First-principles data

Within DFT-r2SCAN, Lu₃AlN₂ (lutetium aluminum nitride) (space group P6₃/mmc) is found to have an average volume per atom of 16.6 Å^3/atom.
Within DFT-r2SCAN, MgCdZn2O4 (space group Pmn21) is found to have an average volume per atom of 12.8 Å^3/atom.
CaY₂BeO₅ (calcium yttrium beryllium oxide) (space group Pna2₁) was studied in DFT-r2SCAN, where its average volume per atom equals 11.2 Å^3/atom.
Within DFT-r2SCAN, intermetallic Pu₂Sn (space group P6₃/mmc) is found to have an average volume per atom of 27.7 Å^3/atom.